At the scalar-relativistic r2SCAN level, a two-atom system of uncharged Co and Os in free space (lowest-energy electronic solution found, vs. two non-interacting atoms) (remark: not checked against measurements) shows an energy relative to the separated atoms at R = 0.8 Å of 400.2 eV and an energy relative to the separated atoms at R = 0.9 Å of 230.4 eV.

At the scalar-relativistic MP2 level, a two-atom system of uncharged C and Ge in free space (lowest-energy electronic solution found, vs. two non-interacting atoms) (remark: not checked against measurements) shows an energy relative to the separated atoms at R = 0.9 Å of 46.58 eV, an energy relative to the separated atoms at R = 1 Å of 27.78 eV, an energy relative to the separated atoms at R = 1.1 Å of 15.52 eV, an energy relative to the separated atoms at R = 1.2 Å of 7.600 eV, an energy relative to the separated atoms at R = 1.3 Å of 2.631 eV and an energy relative to the separated atoms at R = 1.4 Å of -0.344 eV.

At the scalar-relativistic r2SCAN level, a two-atom system of uncharged Al and Hf in free space (lowest-energy electronic solution found, vs. two non-interacting atoms) (remark: not checked against measurements) shows an energy relative to the separated atoms at R = 0.6 Å of 732.9 eV, an energy relative to the separated atoms at R = 0.7 Å of 427.2 eV and an energy relative to the separated atoms at R = 0.8 Å of 266.9 eV.

At the scalar-relativistic r2SCAN level, a two-atom system of uncharged Ca and Ir in free space (lowest-energy electronic solution found, vs. two non-interacting atoms) (remark: not checked against measurements; lacks spin-orbit coupling, which matters here) shows an energy relative to the separated atoms at R = 1 Å of 137.5 eV, an energy relative to the separated atoms at R = 1.1 Å of 84.03 eV, an energy relative to the separated atoms at R = 1.2 Å of 50.86 eV, an energy relative to the separated atoms at R = 1.3 Å of 29.88 eV, an energy relative to the separated atoms at R = 1.4 Å of 16.62 eV and an energy relative to the separated atoms at R = 1.5 Å of 8.389 eV.

At the scalar-relativistic MP2 level, an isolated pair of neutral Ca and Zn atoms (lowest electronic state found, relative to the separate atoms) (remark: not checked against measurements) shows an energy relative to the separated atoms at R = 0.6 Å of 589.5 eV, an energy relative to the separated atoms at R = 0.7 Å of 336.3 eV, an energy relative to the separated atoms at R = 0.8 Å of 206.6 eV, an energy relative to the separated atoms at R = 0.9 Å of 133.3 eV, an energy relative to the separated atoms at R = 1 Å of 87.89 eV and an energy relative to the separated atoms at R = 1.1 Å of 58.44 eV.

According to scalar-relativistic Hartree-Fock, an isolated pair of neutral Cu atoms (lowest electronic state found, relative to the separate atoms) (remark: not checked against measurements) has an energy relative to the separated atoms at R = 1.2 Å of 35.05 eV, an energy relative to the separated atoms at R = 1.3 Å of 22.46 eV, an energy relative to the separated atoms at R = 1.4 Å of 14.16 eV, an energy relative to the separated atoms at R = 1.5 Å of 8.856 eV, an energy relative to the separated atoms at R = 1.6 Å of 5.501 eV and an energy relative to the separated atoms at R = 1.8 Å of 1.991 eV.

At the scalar-relativistic LDA level, an isolated pair of neutral Co and Ag atoms (lowest electronic state found, relative to the separate atoms) (remark: not checked against measurements) shows an energy relative to the separated atoms at R = 2.2 Å of -2.226 eV.

According to scalar-relativistic MP2, an isolated pair of neutral Rb and Tl atoms (lowest electronic state found, relative to the separate atoms) (remark: not checked against measurements; lacks spin-orbit coupling, which matters here) has an energy relative to the separated atoms at R = 1.1 Å of 175.4 eV, an energy relative to the separated atoms at R = 1.2 Å of 116.9 eV, an energy relative to the separated atoms at R = 1.3 Å of 79.50 eV, an energy relative to the separated atoms at R = 1.4 Å of 54.87 eV, an energy relative to the separated atoms at R = 1.5 Å of 38.34 eV and an energy relative to the separated atoms at R = 1.6 Å of 27.07 eV.